Crystal  Symmetry  Theory  Theoretical density [g/cm3]  Mean NN distance [Å]  a-axis length [Å]  Unit cell dimension c [Å]  Minimum nearest-neighbour distance for Ca [Å]
CaSr  R-3m, #166  DFT (PBEsol)  2.304  4.019  4.026  19.67  4.019